Simulation summary

| crystal | case | method | remark | surface relaxation of the metal-layer spacing d_1,2 compared with the bulk crystal (first layer outermost, mean of both surfaces) [%] | surface relaxation of the metal-layer spacing d_2,3 compared with the bulk crystal (first layer outermost, mean of both surfaces) [%] | surface relaxation of the metal-layer spacing d_3,4 compared with the bulk crystal (first layer outermost, mean of both surfaces) [%] |
|---|---|---|---|---|---|---|
| Pca2_1 HfO₂ (010) slab in vacuum (6 cation layers) | polar axis c, with 2 NH3 taken up on each face per 26 Å² cell | r²SCAN+rVV10 | not checked against measurements | -1.8 | 0.1 | -0.4 |